Formula, Case, Method, Remark, ΔE_seg from a bulk Cu interstitial site (negative = attractive) [eV]
"grain-boundary H in fcc Cu, S11 (113)[11̄0] symmetric tilt boundary", "ground-state interstitial site, Γ = 1/0.85 atoms/nm²", r²SCAN, this method missed its lab check, -0.11